Within TASK on r2SCAN geometries, InP (F-43m) with Se on 1.56% of the P sites (3.1×10²⁰ cm⁻³) (periodic array of neutral dopants, at the undoped r2SCAN+rVV10 lattice, no spin-orbit coupling) (remark: not checked against measurements) is found to have a calculated band gap of the undoped host of 1.814 eV.